rev-vdW-DF2 gives the reaction cyclo[C(CH3)(O)CHCHCHCH]* → (MeCp)* + O* on Rh(211) a stretched C-O bond length in the TS geometry (bond breaking) of 1.93 angstrom, a rigid-slab imaginary frequency at the first-order saddle point, given as a positive number of 295 cm⁻¹, a net atomic Bader charges summed over the adsorbate in the transition state of -0.66 e and a zero-point energy contribution to the forward activation barrier of -0.03 eV.
rev-vdW-DF2 gives HCOO* dissociation to HCO* + O* at the (111) surface of molybdenum a stretched C-O bond length in the TS geometry (bond breaking) of 1.87 angstrom, a rigid-slab imaginary frequency at the first-order saddle point, given as a positive number of 259 cm⁻¹, a net atomic Bader charges summed over the adsorbate in the transition state of -1.48 e and a zero-point energy contribution to the forward activation barrier of -0.10 eV.
rev-vdW-DF2 gives the surface reaction cyclo[C(C(C)(CH<sub>3</sub>))CHCHC(CO)CHCH](a) → cyclo[C(C(C)(CH<sub>3</sub>))CHCHC(C)CHCH](a) + O(a) on the Ru(10-11) facet a stretched C-O bond length in the TS geometry (bond breaking) of 2.10 angstrom, a rigid-slab imaginary frequency at the first-order saddle point, given as a positive number of 339 cm⁻¹, a net atomic Bader charges summed over the adsorbate in the transition state of -1.80 e and a zero-point energy contribution to the forward activation barrier of -0.06 eV.